Simulation summary

We ran PBEsol ΔSCF on r2SCAN+rVV10 geometries on a Hf atom (in C8H25HfN4; bonded to 4 N, and to O of the surface) of reacted Hf(NMe2)4 (turned into C8H25HfN4 (with H from the slab, on O)) on β-Si3N4(0001) slab terminated by 6.0 OH and 6.0 NH per square nanometer of surface (adsorption density 0.67 nm⁻²) (remark: not checked against measurements; the surface is metastable, as it has a lower form; other products may be lower; less sure for a transition metal in a compound) and found that its BE(Hf 4f7/2) − BE(Hf 4f7/2, Hf bonded to 4 N in gaseous Hf(NMe2)4) is 0.41 eV.
When a C atom (in C6H18N3Zr; bonded to 3 H and N; one of 6 alike) of the adsorbed product of the step O-H* + Zr(NMe2)4 → O-Zr(NMe2)3* + HNMe2 on hydroxylated (-111) surface of monoclinic HfO2 with 2.3 terminal and 2.3 bridging OH groups per nm² (adsorption density 0.76 nm⁻²) is calculated with r2SCAN ΔSCF on r2SCAN+rVV10 geometries (remark: its lab check passed, but had no case like this; the product may have lower forms), the C 1s core-level binding energy (CLBE, from the surface's pre-adsorption vacuum level, aligned to one measured peak) is 290.71 eV.